DFT results

1. trigonal PbZn5SeTe5 in P3m1: HSE06@PBE (remark: doubtful: the step to a band edge, which was taken from another method's bands, may not hold here) calculated smallest direct gap 0.877 eV
2. L12 Pt3Ag: SCAN (remark: doubtful) Fermi velocity averaged over the Fermi surface 4.324 10⁵ m/s
3. monoclinic ordered Hf1.5Zr1.5N2O3 in Cm: DFT-r2SCAN (remark: doubtful) hole conductivity effective mass (directional harmonic mean) 1.390 m_e
4. orthorhombic BaAl2HfO6 in Imm2: DFT-PBE atomic volume 11 Å^3/atom